Simulation summary

Q: What does r2SCAN give for Mg substituting for Ru (site 1 of 3) in Ru2Ge3 in P-4c2 (1 in 16)?
A: The computed energy of the lowest unoccupied state relative to the highest occupied state is 0.015 eV.

Q: What does r2SCAN give for a neutral S vacancy (site 1 of 2) in Ge5S2Se2Te in R3m (40-atom cell)?
A: The computed energy of the lowest unoccupied state relative to the highest occupied state is 0.125 eV.